DFT results

## rhombohedral BaPbF₆ (barium hexafluoroplumbate) (space group R3̄m, No. 166), lattice fixed to that of BaSnF₆
HLE16 results
mean electronic relative permittivity: 2.299
long-wavelength refractive index (mean over directions): 1.516
birefringence (extraordinary less ordinary index): 0.060

## orthorhombic YNaSeTe (space group I2₁2₁2₁, No. 24)
r2SCAN+D3(BJ)-ATM results
mean electronic relative permittivity: 5.005
long-wavelength refractive index (mean over directions): 2.237